Calculated properties

DFT (r2SCAN) run on monoclinic HfO2 [No. 14], vacancy-H pair (V_O–H_i), charge +1, at a 3-fold site of O, C1 symmetry, local vibrational mode: the 2nd highest of 2 (remark: the H fills the vacancy) finished: harmonic wavenumber = 1112 cm-1
RPBE//rev-vdW-DF2 run on reaction Ni(CH2CHCH2)(Cp)* + H* → Ni(CH2CHCH2)* + CpH* on Ni-terminated δ-Ni2Si(100) (axes b < a < c) (remark: this method puts whole depositions too far uphill) finished: reaction energy (each species adsorbed separately) = -0.67 eV
PBEsol on r2SCAN+rVV10 geometries run on TiO2 in the rutile structure with Pb on 1 of the Ti sites and F on 2 of the O sites in 8 formula units, lowest arrangement found, stress-free, space group Imm2, the ideal rutile cell's axes a ≤ b (remark: not checked against measurements) finished: mean Born effective charge of Ti along a = 5.41 e, mean Born effective charge of Ti along b = 5.41 e, mean Born effective charge of Ti along c = 6.08 e, mean Born effective charge of Pb along a = 3.28 e, mean Born effective charge of Pb along b = 3.28 e, mean Born effective charge of Pb along c = 3.90 e
r2SCAN (VASP) run on Si [P63/mmc], interstitial Cu at the I3 (T2) stacking fault on (0001), charge +1, relative to its lowest site in the bulk (remark: not checked against measurements) finished: site energy (0.0 Å from the fault's middle, beside 2 Si) = 0.009 eV, site energy (0.0 Å from the fault's middle, beside 6 Si) = 0.245 eV, site energy (1.5 Å from the fault's middle, beside 6 Si) = 0.056 eV, site energy (2.8 Å from the fault's middle, beside 4 Si) = -0.009 eV, site energy (3.1 Å from the fault's middle, beside 6 Si) = 0.080 eV, site energy (3.5 Å from the fault's middle, beside 4 Si) = -0.008 eV
RPBE//r2SCAN+rVV10 run on Si0.5Ge0.5(100)(2×1) with one F per dimer atom, etch step (*Ge)2(*SiF)GeF + H(g) → (*Ge)(*SiF)GeHF + *Ge• (H• breaking the Ge-Ge back bond), 1.22 nm² cell (remark: not checked against measurements; its electronic state is in doubt; one random arrangement of the alloy) finished: reaction energy (from the separated reactants to the product) = -1.07 eV, reaction energy (from the separated reactants to the product, at the best site found) = -1.19 eV
transition-state theory on HSE06-D3(BJ)//r2SCAN+rVV10 run on amorphous SiO2 with 4.1 OH per nm², (ethylcyclopentadienyl)(pyrrolyl)ruthenium adsorbed on a full inhibitor layer of bis(dimethylamino)dimethylsilane (bound by SiMe2(NMe2)2 + H* → SiC4H12N* + C2H7N; 2.1 per nm²), 1.45 nm² cell (remark: not checked against measurements; one patch of a glass that a learned potential made; the slab has a lower form; with estimated vibrations) finished: Arrhenius activation energy of molecular desorption (250 °C) = 0.61 eV, log10 of the rate constant of molecular desorption in s⁻¹ (150 °C) = 10.6, log10 of the rate constant of molecular desorption in s⁻¹ (250 °C) = 12.0, log10 of the rate constant of molecular desorption in s⁻¹ (350 °C) = 13.0
DFT (r2SCAN) run on lanthanum-doped wurtzite Al0.67Sc0.33N (8.33% of cation sites), (0001) film at +1% biaxial strain, one quasi-random Al28Sc16La4N48 cell, lowest unconstrained path found for polarization reversal in 48 formula units (remark: not checked against measurements) finished: switching barrier = 55.2 meV per formula unit
HSE06 on r2SCAN geometries run on a-InGaZnO4 cooled at a rate of 270 × 10¹² K/s, Zn atom (neighbours O at 1.93, 2.03 and 2.06 Å; H at 1.72 Å; nearest metal Ga at 2.78 Å; 1.72 Å from the defect) at an O vacancy holding one H (charge -1; as H on metal; the missing O was bonded to 2 In and 2 Zn; nearest metals Zn at 1.9 Å, In at 2.0 Å, In at 2.5 Å, Zn at 2.8 Å and In at 3.5 Å) (remark: such values missed their lab check; a learned potential made the glass; metals trap two of the electrons, and in HSE06 such forms are almost never as stable as charge +1; includes a lasting rearrangement of the glass) finished: quadrupole coupling C_Q of ⁶⁷Zn = -20.4 MHz, field-gradient asymmetry η = 0.72